Calculated properties

Mo(100) + 15.2 Br/nm² (adsorbed on the bare surface) (0.79 nm² slab cell) was studied in r2SCAN+rVV10 (remark: a rebuilt layer, which a real surface needn't reach; from a provisional projection; r2SCAN+rVV10's magnetism here may be an artefact), where its mean Br-Mo ICOHP (added Br bonded to 1 Mo) equals -4.20 eV and its mean Br-Mo bond order ICOBI (added Br bonded to 1 Mo) equals 0.88.